Calculated properties

Crystal, Symmetry, System, Theory, Electronic density of states near the Fermi level (within about 0.4 eV) [states/eV per atom]
ordered Hf0.5Zr0.375Ti0.125, "Pmn2_1, No. 31", "Nb_Zr (site 1 of 2), 1 in 12", DFT-PBEsol, 1.129